Q: What does hybrid DFT (HSE06) give for a neutral Sc-on-Ru antisite (ScRu) in Sc3Ru2Ni [P4/mmm] (24-atom supercell, referenced to the pure elements) (remark: doubtful: it includes the strain energy of another functional's geometry)?
A: The defect formation enthalpy ΔH_f is 2.4 eV.

Q: What does DFT (r2SCAN) give for Zr2FeIn [P4/mmm] (remark: doubtful: it relaxed to a cell whose proportions differ from the given one's by over 8%)?
A: The DOS near E_F (about ±0.2 eV) is 0.483 states/eV per atom, the average electron speed at the Fermi level is 3.309 10⁵ m/s, the spin polarisation of the electronic states near the Fermi level is 24.37 %, the modulus of rigidity (Hill average) is 33.01 GPa, the aggregate Young's modulus Y (VRH) is 89.81 GPa and the C11 is 161.9 GPa.

Q: What does PET-OMat-S (machine-learned potential) give for RhCo5Ni [R3m]?
A: The bulk modulus B_0 is 147 GPa.

Task: estimate the DFT (PBEsol) result for CrMoFe8Rh2 [P-4m2] (remark: doubtful).
Answer: net spin moment 0.9 μ_B/atom

Task: estimate the HISS result for a two-dimensional crystal of CrGe2F6 [P-1] (1L).
Answer: CBM effective mass 1.20 m₀

Task: estimate the B1WC result for Ge substituting for P in BaSrAg2P2 [P-3m1] (1 in 8).
Answer: calculated max. energy gap near E_F 0.346 eV and calculated E_gap (HOMO-LUMO) 0.000 eV

Q: What does CAM-B3LYP give for N at the O position (NO) in Ba2FeNbO6 [Fm-3m] (substitution level 1/24) (remark: not the ground state)?
A: The calculated max. energy gap near E_F is 3.991 eV, the calculated E_gap (HOMO-LUMO) is 3.991 eV, the total spin moment per cell is 19 μ_B and the largest local spin magnetic moment μ_spin is 4.198 μ_B.

Q: What does DFT (PBEsol) give for Al3BP4 [Cm]?
A: The ΔE_f is -0.4 eV per atom.

Q: What does HSEsol+SOC give for AlB2-type TaB2 [P6/mmm]?
A: The DOS near E_F (about ±0.4 eV) is 0.287 states/eV per atom.

Q: What does AM05 give for the (001) surface plane of GeSiO4 [P21/c] (film thickness 4.7 Å) (remark: doubtful: it includes the strain energy of another functional's geometry)?
A: The surface energy γ is 1.2 J/m^2.

Task: estimate the DFT (PBEsol) result for Ge at the In position (GeIn) in ScIn2Hf4N7 [C2/m] (substitution level 1/4).
Answer: DOS near E_F (about ±0.4 eV) 0.181 states/eV per atom

Q: What does hybrid DFT (HSE06) give for Al at the B position (AlB) (9-fold site) in Ta3B4 [Immm] (substitution level 1/20)?
A: The DOS near E_F (about ±0.4 eV) is 0.239 states/eV per atom.

Q: What does PET-OMat-S (machine-learned potential) give for ZrMn6AlIn3Sn2 [P-6m2]?
A: The θ_D from elastic constants is 341.2 K.

Task: estimate the DFT (PBEsol) result for the (100) surface plane of MgHg2Zn2Te5 [Imm2] (film thickness 8.9 Å).
Answer: surface energy γ 0.3 J/m^2

Task: estimate the PET-MAD-S 1.6 (machine-learned potential) result for the (110) surface plane of Au5Ag4Al [P4/mmm] (film thickness 4.2 Å).
Answer: surface energy γ 1.0 J/m^2

Task: estimate the DFT (PBEsol) result for Zn5CdBe2S4Te4 [Cm].
Answer: calculated band-gap energy 0.6 eV